First-principles data

## 4H-silicon carbide, V(Si)–Cl(C) pair, hexagonal C site plus cubic (k) Si site, M(q = 0) = 1 μ_B, M(q = -1) = 0 μ_B
HISS results
remark: such values missed their lab check
E_em for electron capture at q = 0 (vertical, if radiative): 0.91 eV
vertical photoionization energy for electron emission from charge state -1: 1.84 eV
vertical emission energy for radiative hole capture at charge state -1: 1.84 eV
vertical hole photoionization energy of the defect in charge state 0: 2.77 eV